Computed values

1. (01-11)-oriented Ba₃O₉Sn₂Zr surface (space group P-3m1), Ba₃O₃-terminated, with ZrSn₂O₆ beneath, from the bulk band edges: DFT (r2SCAN) electron affinity 0.53 eV
2. (102)-oriented AgFSSr surface (space group P4/nmm), AgF-terminated, with S beneath: DFT (r2SCAN) surface energy 0.56 J/m²
3. BiS₃Sc (space group P2₁/m), Bi_S, site 2e at 0.73 0.25 0.97, in the growth that favours it most: r²SCAN+rVV10 with HSE06 band edges (remark: further charges may be stable) formation energy with Fermi level at valence band top (charge +3) -1.39 eV, formation energy with Fermi level at valence band top (charge +2) -0.48 eV, formation energy with Fermi level at valence band top (charge +1) 0.26 eV, formation energy with Fermi level at valence band top (charge 0) 0.99 eV, formation energy with Fermi level at valence band top (charge -1) 1.83 eV
4. (10-1)-oriented CaSr₅Te₆ surface (space group C2/m), CaSr5Te6-terminated, with CaSr5Te6 beneath: r²SCAN+rVV10 tensile surface stress averaged over directions 0.6 N/m
5. (10-10)-oriented CoF₆MgZn surface (space group P-31c), ZnCoF₄-terminated, with Mg₂F₄ beneath, from the bulk band edges: r²SCAN+U ionization potential 6.53 eV
6. (110)-oriented P₄PdSi₃ surface (space group I-42m), PdSiP₂-terminated, with Si₂P₂ beneath, from the bulk band edges: DFT (r2SCAN) ionization potential 5.54 eV
7. AlInMgTe₄ (space group I-4), Sn_In: r²SCAN+rVV10 with HSE06 band edges transition level above valence band (+1/0) 1.23 eV, transition level below conduction band (+1/0) 0.95 eV, transition level above valence band (0/-1) 1.50 eV, transition level below conduction band (0/-1) 0.68 eV
8. corundum (Al₂O₃), F_O: DFT (r2SCAN) metastable transition level above valence band (+1/0) 7.26 eV, metastable transition level above valence band (0/-1) 6.31 eV